First-principles data

Q: What does r2SCAN on HSE06 geometries give for Hf on Zr's site next to N on O's site in monoclinic ZrO2 (P21/c) (charge +2, spin 1/2, on the O site with 3 Zr at a mean 2.09 Å, about C1 symmetry, nucleus: O with 1 Hf at 2.13 Å and 3 Zr at 2.14 to 2.29 Å, 2.61 Å from the atom with the most spin) (remark: in a test radical the isotropic part was over 25% off the all-electron value)?
A: The Fermi contact hyperfine coupling a_iso of ¹⁷O is -3.86 MHz and the electron–nuclear dipolar coupling constant T for ¹⁷O (A∥ = A_iso + 2T) is -2.34 MHz.

Q: What does DD-r2SCAN give for Hf on Al's site next to La on Al's site in α-Al2O3 (R-3c) (in its lowest form at each charge) (remark: not checked against measurements)?
A: The V_rel (q = +1, EF = VBM) is 28.4 Å³, the V_rel (q = +1, EF = CBM) is 36.5 Å³, the biaxial strain coefficient of the formation energy ((001) plane, tensile strain positive) in charge state +1, Fermi energy at the valence-band maximum is -878 meV/% and the dE_f/dε (uniaxial stress ∥ [100], tensile ε > 0, q = +1, EF = E_VBM) is -310 meV/%.

Task: estimate the r2SCAN on r2SCAN+rVV10 geometries result for a free-standing (-111) film of 6 cation layers cut from monoclinic (P21/c) Hf0.5Zr0.5O2 (Hf and Zr in alternate planes, bare, doped with 1 Ta for Hf and 1 N for O per 44 Å² cell, dopants in the middle layers) (remark: not checked against measurements).
Answer: Ta incorporation energy (source: monoclinic TaON, sink: monoclinic HfO2) 0.469 eV per Ta and absolute change on doping in the vacuum-level difference between the two faces 0.17 eV

Task: estimate the PBEsol on HSE06 geometries result for Hg on Si's site in zinc-blende SiGe (F-43m) (an ordered alloy, charge +1, spin 3/2, about Td symmetry, nucleus: Ge with 4 Si at 2.40 Å, 6.08 Å from the atom with the most spin, mean of 12 alike) (remark: the ground state is unsure; probably depends on the cell's size; sensitive to the k-mesh; the isotropic part lacks core polarization).
Answer: a_iso(⁷³Ge) -1.32 MHz and anisotropic ⁷³Ge hyperfine coupling constant b (A∥ = a + 2b) -0.57 MHz

Task: estimate the DD-PBE0 result for Cl_i in low-density a-InGaZnO4 (ρ = 4.75 g/cm³) (Fermi level at the conduction band minimum, against ½Cl2) (remark: a learned potential made the glass; not checked against measurements).
Answer: standard deviation of the defect formation energy across sites (q = -1) 0.28 eV

Task: estimate the rev-vdW-DF2 result for Ti(OiPr)4 adsorbed on bare Al(111) (coverage 0.69 per nm², intact) (remark: the same calculation in r2SCAN+rVV10 missed its lab check).
Answer: energy of adsorption, negative when adsorption is favorable -1.76 eV

Q: What does PBEsol ΔSCF on r2SCAN+rVV10 geometries give for a C atom (bonded to H, O and 2 C) of intact adsorbed iPrOH on fluorinated anatase TiO2(101), with 5.2 terminal F and 5.2 bridging F per nm² (coverage 0.86 per nm²) (remark: its lab check passed, but had no case like this)?
A: The EB(C 1s) (adsorbate-free surface E_vac = 0, calibrated to one experimental line) is 292.76 eV.

Task: estimate the r²SCAN result for O on C's site near the interface of nitrided SiO2 on the polar faces of 4H-SiC (6.8 Å into the 4H-SiC from interface 1, the Si face, (0001), of 4H-SiC against nitrided SiO2) (remark: one site in one model; the same calculation in HSE06 missed its lab check).
Answer: thermodynamic charge-state transition energy (+2/+1) measured from the valence band top of 4H-SiC 1.56 eV and thermodynamic charge-state transition energy (+1/0) measured from the valence band top of 4H-SiC 1.88 eV

Task: estimate the r2SCAN on HSE06 geometries result for Ba on Hf's site next to Ta on Hf's site in monoclinic HfO2 (P21/c) (charge -2, spin 1/2, about C1 symmetry, nucleus: Hf with 7 O at 2.04 to 2.23 Å, 3.38 Å from the atom with the most spin).
Answer: spin-up minus spin-down electron count in the atom's Voronoi cell 0.009 electrons

Q: What does HSE06 give for Hf_Si near the Si4O5N2/Si(001) interface (1.7 Å into the amorphous Si4O5N2 from interface 2, at a site bonded to 1 N + 3 O, Fermi level at the VBM of Si, against hcp Hf and Si) (remark: one site in one model; a hybrid's energy for a metal is a doubtful reference; not checked against measurements)?
A: The E_f (q = 0) is -0.12 eV.

Q: What does transition-state theory on rev-vdW-DF2//r2SCAN+rVV10 give for the reaction C2H4(g) → C2H4* (addition to dangling bonds; one C atom bonds to the bare site) at a bare Si atom on otherwise H-covered 3C-SiC(001)-2×1 (a neighbouring Si bears H, 1.52 nm² cell) (remark: r2SCAN+rVV10 missed its lab check on barriers)?
A: The log10(rate/s⁻¹) per free site from the gas at 1 Torr, 1100 °C is 3.1, the log10(rate/s⁻¹) per free site from the gas at 1 Torr, 1350 °C is 3.2 and the log10(rate/s⁻¹) per free site from the gas at 1 Torr, 1600 °C is 3.3.

Task: estimate the HSE06 on r2SCAN geometries result for a Zn atom (bonded to 4 O; 2.43 Å from the defect) at interstitial H (charge +1; as a hydroxyl; nearest metals Zn at 2.4 Å, In at 2.6 Å, In at 2.7 Å, Zn at 2.9 Å and Zn at 3.0 Å) in amorphous mixed oxide of indium, gallium and zinc in the atomic proportions 1:1:2 (remark: such values missed their lab check; a learned potential made the glass; the sign means little, as η is near 1).
Answer: ⁶⁷Zn NQCC (C_Q) -16.8 MHz

Task: estimate the collision-limit rate theory on ωB97M-V//ωB97X-D3(BJ) result for the gas-phase ligand exchange ScCp2Cl + Al(CH3)3 → Sc(CH3)Cp2 + Al(CH3)2Cl (remark: not checked against measurements; no saddle was found, and the real rate may be far lower).
Answer: log10 P_rxn per collision (upper limit, 100 °C, high-P limit) -8.3, log10 P_rxn per collision (upper limit, 200 °C, high-P limit) -6.5, log10 P_rxn per collision (upper limit, 300 °C, high-P limit) -5.3 and log10 P_rxn per collision (upper limit, 400 °C, high-P limit) -4.4

Q: What does rev-vdW-DF2 give for the reaction CH3C(O)2CHC(C)O* → CH3C(O)2CHCO* + C* on Rh(100) (remark: not checked against measurements)?
A: The reaction energy with each species adsorbed separately is -1.08 eV.

Task: estimate the RPBE on rescaled r2SCAN geometries result for an excess fluorine atom in a-Ti42C17N41 (in one cell, at the most stable site, with nearby atoms Ti 1.96, Ti 2.03, N 2.52 Å away, without zero-point energy) (remark: not checked against measurements; a learned potential made the glass).
Answer: dissolution energy per atom from gaseous F2 at the most stable site -3.80 eV

Task: estimate the transition-state theory with Eckart tunneling on PBE0-D3(BJ)//ωB97X-D3(BJ) result for the gas-phase abstraction Cu(P(CH3)3)(acac) + NH2 → Cu(P(CH2)(CH3)2)(acac) + NH3 (acac: acetylacetonate) (remark: not checked against measurements; overstated, as the saddle lies below the reactants).
Answer: common logarithm of the high-pressure limiting rate coefficient in cm³ molecule⁻¹ s⁻¹ at 100 °C -10.0, common logarithm of the high-pressure limiting rate coefficient in cm³ molecule⁻¹ s⁻¹ at 200 °C -10.9, common logarithm of the high-pressure limiting rate coefficient in cm³ molecule⁻¹ s⁻¹ at 300 °C -11.5 and common logarithm of the high-pressure limiting rate coefficient in cm³ molecule⁻¹ s⁻¹ at 400 °C -11.9